At the HSE06 level, La4Co3IrGe4 (I-42m) shows a magnetic moment of 0.5 μB/atom.

At the LDA level, Ni5Si (Cmmm) shows a magnetic moment of 0.0 μB/atom.

According to PBEsol, Ga4NiMn3Lu2 (No. 21) (remark: not the ground state) has a magnetic moment of 0.7 μB/atom.

According to LAK, SrCo2Ge2 (I4/mmm) (on the lattice of SrRu2Ge2) (remark: doubtful: the cell isn't fully relaxed) has a magnetic moment of 0.7 μB/atom.

According to HSE12s, IrCoHf2Zr2Si4 (No. 21) (cell parameters taken from Zr2Ta2CoIrSi4) has a magnetic moment of 0.2 μB/atom.

According to rev-vdW-DF2, AlTiRu (No. 107) has a magnetic moment of 0.2 μB/atom.

According to HSE06, TaCrIr10 (C2/m) has a magnetic moment of 0.1 μB/atom.

At the r2SCAN level, FeMoCr2 (No. 225) (cell parameters taken from V2MoFe) (remark: doubtful) shows a magnetic moment of 0.4 μB/atom.

According to PBEsol+SOC, NiFe2Re (No. 123) (under 2.5 GPa pressure) has a magnetic moment of 0.5 μB/atom.

According to PBEsol, Mn2CSb (P63/mmc) (on the lattice of Nb2CSb) has a magnetic moment of 1.2 μB/atom.

According to PBEsol, Co3W (No. 139) has a magnetic moment of 0.4 μB/atom.

At the LDA level, Co5Al4Ge (P4/mmm) (+1% uniaxial strain along [001]) shows a magnetic moment of 0.1 μB/atom.

At the r2SCAN level, NiPd (No. 166) shows a magnetic moment of 0.6 μB/atom.

According to PBEsol, MnCd2S3 (No. 186) (remark: not the ground state) has a magnetic moment of 0.8 μB/atom.

At the r2SCAN level, PbPd2Mn (No. 225) shows a magnetic moment of 1.1 μB/atom.

According to r2SCAN, SnMnSr2O6 (No. 87) (under biaxial strain of -1.2% in the (001) plane) has a magnetic moment of 0.3 μB/atom.